DFT results

amorphous HfO2 with 6.7 OH per nm², tetrakis(dimethylamido)hafnium adsorbed on a full inhibitor layer of pinacolborane (bound by HBpin + H* → BC6H12O2* + H2; 3.3 per nm²), 1.19 nm² cell by optB88-vdW//r2SCAN+rVV10 (remark: not checked against measurements; one patch of a glass that a learned potential made) -> molecular E_ads, negative for exothermic adsorption -0.94 eV
clean TiN(100), reaction [C2H4S2]H* + Ru(EtCp)2 → [C2H4S2]Ru(EtCp)* + EtCpH (Ru(EtCp)2 = bis(ethylcyclopentadienyl)ruthenium) at a full inhibitor layer of 1,2-ethanedithiol (bound by ethanedithiol → C2H5S2* + ½ H2; 3.4 per nm²), 1.78 nm² surface unit cell by optB88-vdW//r2SCAN+rVV10 (remark: not checked against measurements; an unconfirmed saddle; other bonds change too; the reference layer relaxed to a lower form) -> transition-state energy relative to the separated reactants 1.46 eV, reaction barrier from the adsorbed state 2.52 eV
clean (110) surface of tungsten, WF6 adsorbed on a full inhibitor layer of acetylacetone (enol) (bound by Hacac → C5H7O2* + ½ H2; 2.7 per nm²), less one molecule per cell,, at a gas pressure of 10 Pa, in a 1.48 nm² simulation cell by transition-state theory on r2SCAN+rVV10 (remark: not checked against measurements; with estimated vibrations) -> log10 of the equilibrium fractional coverage by the intact molecule at 400 °C, ignoring reactions 0.0
a-SiO₂ slab with 4.1 surface OH per nm², dicobalt hexacarbonyl tert-butylacetylene adsorbed on a full inhibitor layer of (dimethylamino)trimethylsilane (bound by SiMe3(NMe2) + H* → SiC3H9* + C2H7N; 2.8 per nm²), 1.45 nm² surface unit cell by transition-state theory on optB88-vdW//r2SCAN+rVV10 (remark: not checked against measurements; one patch of a glass that a learned potential made; the slab has a lower form; with estimated vibrations) -> lg(k_des/s⁻¹), molecular desorption, T = 150 °C 9.4, lg(k_des/s⁻¹), molecular desorption, T = 250 °C 11.2, lg(k_des/s⁻¹), molecular desorption, T = 350 °C 12.5
clean (0001) surface of ruthenium, MoO2Cl2 adsorbed on a full inhibitor layer of butanal (bound by butanal → C4H7O* + ½ H2; 3.8 per nm²), 1.57 nm² surface unit cell by optB88-vdW//r2SCAN+rVV10 (remark: not checked against measurements) -> molecular E_ads, negative for exothermic adsorption -1.49 eV
clean (111) surface of copper, hydridodimethylaluminium adsorbed on a full inhibitor layer of butanethiol (bound by BuSH → C4H9S* + ½ H2; 6.1 per nm²), less one molecule per cell,, at a gas pressure of 10 Pa, in a 1.48 nm² simulation cell by transition-state theory on optB88-vdW//r2SCAN+rVV10 (remark: not checked against measurements; with estimated vibrations) -> log10 of the equilibrium fractional coverage by the intact molecule at 250 °C, ignoring reactions 0.0